HSE06 hybrid DFT gives the neutral P vacancy in BSiPN₄ [R3] (49-atom supercell, referenced to the pure elements) (remark: doubtful: it includes the strain energy of another functional's geometry) a formation energy of 8.59 eV. PBEsol+U gives a neutral Ba interstitial in BaCrP2O7 [P-1] (44-atom cell) a net spin moment of the cell of 18 μB and a largest spin moment on one atom of 4.577 μB. r2SCAN meta-GGA gives IrCo₂Al₄ [R-3m] a density of states within about 0.4 eV of the Fermi level of 0.564 states/eV per atom. GGA-PBEsol predicts that Eu replacing La in T′-phase La₂CuO₄ (1 out of 10) has a density of states within about 0.4 eV of the Fermi level of 0.357 states/eV per atom, a spin polarisation near the Fermi level of 51.24 %, a net spin moment of the cell of 5.735 μB and a largest spin moment on one atom of 5.888 μB.